Calculated properties

| compound | symmetry | theory | result |
|---|---|---|---|
| hexagonal Sr<sub>2</sub>PtAl<sub>2</sub>Ga | P-6m2, no. 187 | r2SCAN | density 5.296 g/cm³; mean distance to the nearest neighbour 2.800 Å; lattice constant a 4.304 Å; lattice constant c 9.654 Å; mean distance from the Pt site to its 3 nearest neighbours 2.485 Å |
| monoclinic ordered Zr<sub>0.5</sub>Ti<sub>0.5</sub>O<sub>2</sub>Br<sub>2</sub> | C2, no. 5 | r2SCAN+D3(BJ) | density 3.895 g/cm³; mean distance to the nearest neighbour 2.047 Å; lattice constant a 6.611 Å; lattice constant b 10.53 Å; lattice constant c 6.794 Å; β of the conventional cell 109.5 ° |
| monoclinic TiGeSi | C2/m, no. 12 | r2SCAN | density 5.495 g/cm³; mean distance to the nearest neighbour 2.679 Å; lattice constant a 9.217 Å; lattice constant b 3.032 Å; lattice constant c 6.932 Å; β of the conventional cell 112.0 ° |
| Ti3MoCN3 | No. 25 | r2SCAN | density 6.243 g/cm³; mean distance to the nearest neighbour 2.111 Å; lattice constant a 3.009 Å; lattice constant b 4.274 Å; lattice constant c 6.072 Å; mean distance from the Mo site to its 6 nearest neighbours 2.163 Å |